First-principles data

We ran PBEsol on HSE06 geometries on a defect pair of a substitutional Al dopant and a substitutional N dopant in diamond cubic Si (charge -1, spin 1/2, about Cs symmetry, nucleus: Si with 4 Si at 2.35 to 2.36 Å, 3.75 Å from the atom with the most spin, mean of 2 alike) (remark: the isotropic part lacks core polarization) and found that its isotropic HFCC of ²⁹Si is -29.5 MHz and its axial component b of the ²⁹Si hyperfine tensor (A∥ = a + 2b) is -3.67 MHz.